HSEsol predicts that the neutral point defect V_P (site 1 of 3) in rhombohedral Al₄P₃As in R3m, no. 160 (32 atoms/cell) has a theoretical maximum bandgap in the neighbourhood of the Fermi energy of 0.557 eV and a theoretical ε(lowest unoccupied) − ε(highest occupied) of 0.000 eV.
PET-MAD-S 1.6 (machine-learned potential) gives tetragonal Hf₃ZrAu₆In₆ in I4̄2m, no. 121 a V/N of 20 Å^3/atom.
GGA-PBE gives orthorhombic TiPtSi₂ (100) in Pmn2₁, no. 31 (film 3.6 angstroms in thickness) an E_vac − E_CBM of 3.8 eV.
When MgHg2 (tI6 (MoSi2), I4/mmm) is measured, the band gap is 0 eV (a metal, no gap). r²SCAN predicts that monoclinic MgHg₂ in C2/m, no. 12 has a theoretical energy band gap of 0.0 eV.
GGA-PBEsol gives rocksalt HfN (001) in Fm3̄m, no. 225 (film 20.4 angstroms in thickness) a near-Fermi-level density of states (DOS, window half-width ≈ 0.2 eV) of 0.299 states/eV per atom.
LDA predicts that tetragonal Na₃VO₄ (100) in I4̄2m, no. 121 (film 7.5 angstroms in thickness) has an E_vac − E_CBM of 3.8 eV.
r2SCAN+D3(BJ) gives As substituting for S (next to 3 Sn) in TiSnS2Te2 in P3m1 (1 in 8) (remark: doubtful) a near-Fermi-level density of states (DOS, window half-width ≈ 0.4 eV) of 0.340 states/eV per atom.
LDA predicts that the neutral point defect Ge_Se in a sheet of GeSb₂SeTe₃ (28-site supercell, all Δμ = 0 relative to the elemental phases) (remark: doubtful: it includes the strain energy of another functional's geometry) has a ΔE_f of 1.5 eV.
r²SCAN predicts that monoclinic InGa₄PAs₄ in Cm, no. 8 (remark: doubtful: it includes the strain energy of another functional's geometry) has a formation energy of -0.4 eV per atom.
LDA gives orthorhombic PdNiGeSi (100) in Pmn2₁, no. 31 (film 5.2 angstroms in thickness) (remark: doubtful: it includes the strain energy of another functional's geometry) a surface energy γ of 1.8 J m-2.
PET-OMat-S (machine-learned potential) predicts that CrB-type CaSi (100) (film 11.2 angstroms in thickness) has a surface energy γ of 0.9 J m-2.
PBE+D3(BJ) gives a neutral S vacancy (next to 3 V) in CrVS4 in P-6m2 (24-atom cell) a near-Fermi-level density of states (DOS, window half-width ≈ 0.4 eV) of 0.284 states/eV per atom and a max. atomic spin moment m_s of 0.002 μ_B.
GGA-PBE gives tetragonal KNa₂AuO in P4/mmm, no. 123 a bulk modulus of 29 GPa.
GGA-PBEsol predicts that the neutral point defect Bᵢ in orthorhombic TiVO₄ in Cmmm, no. 65 (24 atoms/cell) has a near-Fermi-level density of states (DOS, window half-width ≈ 0.4 eV) of 0.400 states/eV per atom, a spin polarization near E_F of 73.09 %, a M_tot per cell of 7.015 μ_B and a max. atomic spin moment m_s of 1.453 μ_B.
rev-vdW-DF2 predicts that the point defect Al_Sn (site 4 of 4) in trigonal Sn₄S₇Te in P3m1, no. 156 (doped with 25% aluminum) has a near-Fermi-level density of states (DOS, window half-width ≈ 0.4 eV) of 0.326 states/eV per atom.
PBE+D3 predicts that the neutral point defect V_Se (site 1 of 2) in ε-GaSe (Ga-rich case, periodic cell with 32 atoms) (remark: doubtful: it includes the strain energy of another functional's geometry) has a ΔE_f of 1.7 eV.